DFT results

Pt2CuAl (P4/mmm, no. 123), Li_{Pt}, 1 in every 16 substituted by DFT (PBEsol) → substitution energy 0.63 eV
LaIrIn4(001) surface (Pmma, no. 51), 22.3 Å thin film by SOGGA → near-Fermi-level density of states (DOS, window half-width ≈ 0.2 eV) 0.333 states/eV per atom
B2 TiCo, Ag_{Ti}, 25% Ag doping by PBEsol+DMFT → largest long-lived d-shell local moment in the paramagnetic state 0.235 Bohr magnetons, largest instantaneous d-electron local moment 1.623 Bohr magnetons
Cu4MnSi2S7 (P1, no. 1), V_{S}^× (site 2 of 4), 28-atom simulation cell by HISS → calculated largest energy gap near the Fermi level 2.326 eV, calculated energy separation between the highest filled and lowest empty states 2.326 eV, M_tot per cell 10 Bohr magnetons, highest spin magnetic moment among all atomic sites 4.569 Bohr magnetons
Pt2AgCu4 (R3m, no. 160) by PET-MAD-S 1.6 (machine-learned potential) → E_form -0.04 eV/atom
PtCoGe(11-20) surface (P3m1, no. 156), 6.1 Å thin film by hybrid DFT (HSE06) (remark: doubtful) → vacuum work function 4.79 eV
Cs2TlMnCl6, (110) film, about 8 Å thick (on the ordered crystal's own axes) by DFT (PBEsol) → electron affinity (EA) 5.21 eV
BaSiF6 (Fm-3m), (110) surface, 12.1 Å film by HISS+SOC → calculated minimum direct energy gap 8.044 eV
CaVGe3 (P63/mmc) by DFT (PBEsol) → bulk modulus B_0 94 GPa
MnAu4Al2 (I4/mmm), neutral Al vacancy, 28-atom cell by hybrid DFT (HSE06) (remark: doubtful) → M_tot per cell 0.137 Bohr magnetons
V2IrRh5 (Amm2, no. 38) by DFT (PBEsol) → near-Fermi-level density of states (DOS, window half-width ≈ 0.4 eV) 0.683 states/eV per atom, Voigt–Reuss–Hill shear modulus 160.6 GPa, VRH Young's modulus 408.4 GPa, highest Γ-point phonon frequency of the simulation cell 269.4 1/cm, Hill-averaged Poisson ratio 0.272, longitudinal wave velocity of the polycrystalline aggregate 6.367 km/s
BaTiO3 (C2221), Cs substituting for Ba (site 1 of 2), 1 in 6 by DFT (r2SCAN) → M_tot per cell 1 Bohr magnetons, highest spin magnetic moment among all atomic sites 0.700 Bohr magnetons